Calculated properties

When Th2Tl2Au2Se5S (space group Amm2, orthorhombic) is calculated with r²SCAN (remark: doubtful: it includes the strain energy of another functional's geometry), the formation energy is -1.18 eV per atom.
When Ba3Cu4Sb4 (space group C2/m) is calculated with r2SCAN+SOC (remark: doubtful: it includes the strain energy of another functional's geometry), the formation energy is -0.68 eV per atom.